(100)-oriented ordered Ga0.4Al0.6As0.6Sb0.4 surface in I-4m2, 6.2 Å film by GAM -> CBM depth below vacuum 4.6 eV
RhSbS3 in P21/m, 2D slab, 1 layer by LDA -> CBM depth below vacuum 4.9 eV
(11-20)-oriented BaLiP surface in P63/mmc, 4.5 Å film by HSEsol -> CBM depth below vacuum 1.5 eV
Ag3MnF7 in Cm, (010) surface, 10.6 Å film by r²SCAN -> CBM depth below vacuum 5.0 eV
BiMgSrI in R-3m, 2D slab, 2 layers by r²SCAN+D3(BJ) -> CBM depth below vacuum 3.5 eV
PoSbBr in P3m1, sheet, 2 layers by LDA (remark: doubtful) -> CBM depth below vacuum 6.4 eV
(010)-oriented ZrSrSe3 surface in Pnma, 7.9 Å film by r²SCAN+D3(BJ) -> CBM depth below vacuum 3.9 eV
(100)-oriented AuNa3O2 surface in P42/mnm, 9.7 Å film by PBEsol -> CBM depth below vacuum 2.0 eV